C40 tantalum disilicide, (11-20)-oriented surface, film thickness 5.6 Å
functional: DFT-LDA
work function φ: 4.23 eV
experimental value: TaSi2 (P6222): work function = 4.71 eV (298 K)

Al<sub>3</sub>FeMn<sub>2</sub> in P4/mmm, tetragonal, (110)-oriented surface, film thickness 6.0 Å
functional: DFT (PBEsol)
work function φ: 4.80 eV

AgLa<sub>2</sub>Sr in P4mm, tetragonal, (110)-oriented surface, film thickness 5.3 Å
functional: r2SCAN+D3(BJ)-ATM+SOC
work function φ: 2.55 eV

LaBa<sub>8</sub> in I4/mmm, tetragonal, (100)-oriented surface, film thickness 12.6 Å
functional: DFT (PBEsol)
work function φ: 2.44 eV

MgSc2Sn2 in P4/mbm, (100) surface, 11.1 Å film
functional: r2SCAN+rVV10
work function φ: 3.43 eV

Heusler GaNi<sub>2</sub>Hf, (110)-oriented surface, film thickness 8.5 Å
functional: hybrid DFT (HSE06)
work function φ: 4.01 eV

Ga<sub>2</sub>BaGe<sub>2</sub> in P-3m1, trigonal, (10-11)-oriented surface, film thickness 6.7 Å
functional: EV93
remark: doubtful
work function φ: 2.81 eV

CrTiHf<sub>2</sub>N<sub>4</sub> in I-4m2, tetragonal, (100)-oriented surface, film thickness 8.8 Å
functional: WC
work function φ: 2.62 eV

Ti4Nb3Pt2, (10-10) film, about 8 Å thick (on the ordered crystal's own axes)
functional: hybrid DFT (HSE06)
remark: doubtful: this k-mesh is coarse for a metal
work function φ: 3.82 eV

Ba2SrZn in P4mm, (110) surface, 11.4 Å film
functional: vdW-DF2
work function φ: 2.81 eV

Ga<sub>3</sub>Ba<sub>2</sub>Si in P-6m2, hexagonal, (11-20)-oriented surface, film thickness 6.5 Å
functional: GAM
work function φ: 3.04 eV

Co2Cu5 in R-3m, (11-20) surface, 6.2 Å film
functional: optPBE-vdW
work function φ: 4.60 eV

CaBaSb in P4/nmm, tetragonal, (100)-oriented surface, film thickness 7.4 Å
functional: vdW-DF3-opt1
work function φ: 2.98 eV

Zn<sub>3</sub>Ca<sub>2</sub>Sr<sub>2</sub> in R-3m, rhombohedral, (0001)-oriented surface, film thickness 8.8 Å
functional: optPBE-vdW
work function φ: 2.63 eV

Ba<sub>3</sub>Ge<sub>4</sub> in Immm, orthorhombic, (010)-oriented surface, film thickness 12.4 Å
functional: optB88-vdW
work function φ: 3.38 eV

AlNiYb in P-62m, hexagonal, (10-10)-oriented surface, film thickness 17.1 Å
functional: DFT (r2SCAN)
work function φ: 2.88 eV

BaRhGe3 in I4mm, (100) surface, 6.8 Å film
functional: DFT (r2SCAN)
work function φ: 3.52 eV

Ni8InSn2 in Immm, (001) surface, 10.9 Å film
functional: HISS
work function φ: 4.65 eV

Al<sub>3</sub>PtMg<sub>3</sub>Ge<sub>2</sub> in P-62m, hexagonal, (10-10)-oriented surface, film thickness 17.5 Å
functional: optB88-vdW
work function φ: 4.18 eV

NbRuRhAl, (110) film, about 8 Å thick, with Ga for the outermost Al
functional: DFT (PBEsol)
work function φ: 4.44 eV

Sb2SSeTe, Sn_Sb (site 4 of 6) in a sheet, substituted fraction x = 1/18
functional: optB86b-vdW
remark: doubtful: the cells may differ in a second way, such as a distortion that only some of them made, so their differences needn't come from the stated change
work function φ: 5.31 eV

CoRu<sub>2</sub>Sc<sub>3</sub>, film, in (110) orientation,, parent-cubic {110} orientation, thickness of about 9 Å, with replacement of the outermost cobalt by magnesium
functional: hybrid DFT (HSE06)
work function φ: 4.05 eV

Sc5Fe in C2/m, (100) surface, 15.3 Å film
functional: DFT (PBEsol)
work function φ: 3.15 eV

Pt<sub>3</sub>Co in Pmmm, orthorhombic, (110)-oriented surface, film thickness 6.6 Å
functional: DFT (PBEsol)
work function φ: 5.62 eV